Simulation summary

Compound	Case	Method	Remark	Result
surface reaction CCHCH2CCCHCHC_ads → CCH2CHC_ads + CCHCHC_ads on Rh(211) with an O precoverage of 5.6 × 10¹⁴ atoms/cm²	in-plane cell area 1.07 nm²	RPBE//rev-vdW-DF2	the surface itself rearranges; the layer rearranges into a higher form than its reference, and a lower one may exist; the barrier may be too high, as the path starts above the reactants' lowest state; the saddle has no imaginary mode on a rigid slab; the search may have missed a lower arrangement of the layer	transition-state energy relative to the adsorbed reactant 1.48 eV
the reaction Pt(CH2CCH2)* → Pt* + CH2CCH2* on Pt(111)	-	rev-vdW-DF2	this method missed its lab check; the saddle has no imaginary mode on a rigid slab	transition-state energy relative to the adsorbed reactant 0.65 eV
Si2Cl6* → SiCl2SiCl3* + Cl* on Ni/Si-terminated NiSi(111) with 0.6 iPr-dad per nm²	1.54 nm² cell, iPr-dad: 1,4-diisopropyl-1,4-diazabutadiene	optB88-vdW//rev-vdW-DF2	the same calculation in rev-vdW-DF2 missed its lab check on clean surfaces' barriers	transition-state energy relative to the adsorbed reactant 0.58 eV; apparent activation energy relative to the gas-phase reactant -0.30 eV
the reaction Si3H8* → SiH3SiHSiH3* + H* on Si/Ti-terminated Ti5Si3(0001)	-	rev-vdW-DF2	this method missed its lab check; the program warned about an electronic state; it probably has a faster way to split	transition-state energy relative to the adsorbed reactant 0.27 eV; apparent activation energy relative to the gas-phase reactant -2.37 eV
the reaction Ni(CH3CH(CH3)NC(CH3)NC(CH3)CH3)(iPr-amd)* → Ni(iPr-amd)* + CH3CH(CH3)NC(CH3)NC(CH3)CH3* on Al-terminated NiAl(100)	iPr-amd: N,N'-diisopropylacetamidinate	rev-vdW-DF2	this method missed its lab check; only an estimate, as no saddle converged	transition-state energy relative to the adsorbed reactant 0.62 eV
AlClF2* → AlClF* + F* on the Al-terminated Ni2Al3(10-11) surface	-	RPBE//rev-vdW-DF2	-	transition-state energy relative to the adsorbed reactant 0.47 eV; apparent activation energy relative to the gas-phase reactant -1.54 eV
the reaction cyclo[C(CH2CH3)(O)CHCCCH]* → CH3CH2C(O)CHCCCH* on Ir(100)	-	RPBE//rev-vdW-DF2	-	transition-state energy relative to the adsorbed reactant 0.84 eV
detachment of CH3 from surface-bound Hf(CH3), with both CH3 and Hf staying adsorbed, on Hf/N-terminated HfN(100)	-	optB88-vdW//rev-vdW-DF2	the same calculation in rev-vdW-DF2 missed its lab check	transition-state energy relative to the adsorbed reactant 1.04 eV
the reaction Ru(cymene)(tmm)* → Ru(cyclo[C(CH(CH3)2)CHCHC(CH2)CHCH])(tmm)* + H* on Ru(0001) precovered with 1.9 tmm per nm²	1.59 nm² cell, cymene: p-cymene, tmm: trimethylenemethane	optB88-vdW//rev-vdW-DF2	the same calculation in rev-vdW-DF2 missed its lab check on clean surfaces' barriers; the barrier may be too high, as the path starts above the reactants' lowest state	transition-state energy relative to the adsorbed reactant 1.12 eV
surface reaction SiH2I2* → SiH2I* + I* on CsCl-type RuSi (110), Ru/Si-terminated, carrying 12.3 O per nm² beforehand	in-plane cell area 0.97 nm²	r2SCAN+rVV10//rev-vdW-DF2	the same calculation in rev-vdW-DF2 missed its lab check on clean surfaces' barriers; the surface itself rearranges; the layer rearranges into a lower form than its reference; it may split as it lands; the layer has a lower arrangement that the search missed; counts from the reactant's rearranged layer; the search may have missed a lower arrangement of the layer; may include a further rebuilding of the surface	transition-state energy relative to the adsorbed reactant 1.49 eV
the reaction Al(CH3CH(CH2)CH3)3F* → Al(CH3CH(CH2)CH3)2F* + CH3CH(CH2)CH3* on Al/Ru-terminated RuAl(110)	-	r2SCAN+rVV10//rev-vdW-DF2	the same calculation in rev-vdW-DF2 missed its lab check; the slab's lower magnetic state isn't used	transition-state energy relative to the adsorbed reactant 0.32 eV
reaction Mo(PhEt)2* → Mo(PhEt)* + PhEt* on Mo(110) precovered with 0.6 PhEt per nm²	1.75 nm² cell, PhEt: ethylbenzene	RPBE//rev-vdW-DF2	the path may rise further; only an estimate, as no saddle converged; the reactant is unbound in this method, so this means little	transition-state energy relative to the adsorbed reactant 1.25 eV
the reaction CF3C(O)CHC(CF)O* → CF2C(O)CHC(CF)O* + F* on Al/Cu-terminated θ-CuAl2(101)	-	RPBE//rev-vdW-DF2	-	transition-state energy relative to the adsorbed reactant 0.84 eV
the reaction TiBr4* → TiBr3* + Br* on Al-terminated Al3Ti(110) precovered with 17.1 H per nm²	1.4 nm² cell	optB88-vdW//rev-vdW-DF2	the same calculation in rev-vdW-DF2 missed its lab check on clean surfaces' barriers; the layer rearranges into a higher form than its reference, and a lower one may exist; the search may have missed a lower arrangement of the layer	transition-state energy relative to the adsorbed reactant 0.59 eV
reaction Ti(N(CH3)2)3(Cp)* → Ti(cyclo[CCHCHCHCH])(N(CH3)2)3* + H* on Si/Ti-terminated C54-TiSi2(131) (axes a < b < c)	-	RPBE//rev-vdW-DF2	an adsorbate's ring lies on the surface, and has nearly left its metal; the barrier may be too low, as DFT didn't follow the whole path; the reactant is unbound in this method, so this means little	transition-state energy relative to the adsorbed reactant 0.19 eV
reaction CH4* → CH3* + H* on Si-terminated MnP-type RhSi(011) (axes b < a < c) precovered with 8.8 CH3 per nm²	in-plane cell area 1.58 nm²	rev-vdW-DF2	this method missed its lab check on clean surfaces' barriers; the layer rearranges into a lower form than its reference; the layer has a lower arrangement that the search missed; the barrier may be too high, as the path starts above the reactants' lowest state; counts from the reactant's rearranged layer; the top may be too high, as its layer is in a higher form than the reactant's; the search may have missed a lower arrangement of the layer; the barrier may be too low, as DFT didn't follow the whole path	transition-state energy relative to the adsorbed reactant 1.91 eV
reaction SiHCl3* → SiHCl2* + Cl* on Si-terminated tetragonal MoSi2(112) precovered with 4.0 N(CH3)2 per nm²	in-plane cell area 1.24 nm²	r2SCAN+rVV10//rev-vdW-DF2	the same calculation in rev-vdW-DF2 missed its lab check on clean surfaces' barriers; the barrier may be too low, as DFT didn't follow the whole path	transition-state energy relative to the adsorbed reactant 1.18 eV; reverse barrier referenced to the products adsorbed separately 1.70 eV; apparent activation energy relative to the gas-phase reactant 0.84 eV
dissociation of adsorbed SiBrCl2 to adsorbed SiBrCl and Cl on Sc/Si-terminated ScSi(010) (unit cell with c < a < b)	-	r2SCAN+rVV10//rev-vdW-DF2	the same calculation in rev-vdW-DF2 missed its lab check; the barrier may be too low, as DFT didn't follow the whole path	transition-state energy relative to the adsorbed reactant 0.09 eV
WO(C6H6)* dissociation to W(C6H6)* + O* at the (110) surface of tungsten	-	rev-vdW-DF2	this method missed its lab check; an adsorbate's ring lies on the surface, and has nearly left its metal; the barrier may be far too high, as the path may not begin at the reactant's lowest pose	transition-state energy relative to the adsorbed reactant 1.07 eV
reaction Zr(CH3O)* → Zr* + CH3O* on Al-terminated D023-ZrAl3(110)	-	RPBE//rev-vdW-DF2	-	transition-state energy relative to the adsorbed reactant 1.62 eV
the reaction CH3C(O)CC(CH3)O* → CH3CCC(CH3)O* + O* on Co/Si-terminated CoSi2(110)	-	RPBE//rev-vdW-DF2	the surface itself rearranges	transition-state energy relative to the adsorbed reactant 0.47 eV